{"formula": "ZnMg₂O₃", "sg": "C2/m, #12", "xc": "HSE06@PBE", "calculated band gap [eV]": 5.0}
{"formula": "CuAl3", "sg": "R-3m", "xc": "rSCAN", "density of states within about 0.2 eV of the Fermi level [states/eV per atom]": 0.392}